Calculated properties

According to MACE-MPA-0 (machine-learned potential), a neutral As vacancy (site 2 of 6) in GaAlAs2 [Cm] (36-atom cell, from the pure elements) has a formation energy E_f of 3.33 eV.

At the optB88-vdW level, a neutral C interstitial in YCI [C2/m] (24-atom cell, from the pure elements) (remark: doubtful: it includes the strain energy of another functional's geometry) shows a formation energy E_f of 2.11 eV.

According to PET-OMAD-S (machine-learned potential), a neutral Ca-on-Zn antisite in CaZnBiF [P4/nmm] (32-atom cell, from the pure elements) has a formation energy E_f of -0.96 eV.

According to DFT (PBEsol), the point defect Nb_Si⁰ (site 1 of 2) in TaNbSi₂C₄ [P3m1] (pure-element reservoirs, 32-atom supercell) has a formation energy E_f of 0.47 eV.